Simulation summary

According to PET-OMat-S (machine-learned potential), Ba5Mg in P4/mmm has a minimum optical phonon frequency ω_min at the Γ point (imaginary modes negative) of 27.99 cm⁻¹.
At the optPBE-vdW level, Ag₂GeHgS₃Te in Cm (+3% biaxial strain in the (001) plane, other dimensions held) shows a minimum optical phonon frequency ω_min at the Γ point (imaginary modes negative) of 16.61 cm⁻¹.
At the r²SCAN level, MgS₃Zn₂ in Cmc2₁ shows a minimum optical phonon frequency ω_min at the Γ point (imaginary modes negative) of 64.96 cm⁻¹, a direction-averaged lattice contribution to the thermal conductivity at room temperature of 15.08 W/mK and a directionally averaged lattice thermal conductivity at room temperature without isotope scattering of 15.64 W/mK.
According to HSE06, Ir₂NiRh in I4̄m2 has a minimum optical phonon frequency ω_min at the Γ point (imaginary modes negative) of 145.6 cm⁻¹.
At the PET-MAD-S 1.6 (machine-learned potential) level, Ag₃AlSr₂ in Cm shows a minimum optical phonon frequency ω_min at the Γ point (imaginary modes negative) of 61.10 cm⁻¹.
At the HSE06 level, Ca4TaNbN6 in C2 shows a minimum optical phonon frequency ω_min at the Γ point (imaginary modes negative) of 68.59 cm⁻¹.
At the HSE06 level, AsGa₃N₄ in R3m shows a minimum optical phonon frequency ω_min at the Γ point (imaginary modes negative) of -68.73 cm⁻¹.
At the PBEsol level, Mo₈Ta in I4/mmm (+1.5% shear strain between [001] and [100]) shows a minimum optical phonon frequency ω_min at the Γ point (imaginary modes negative) of 127.3 cm⁻¹.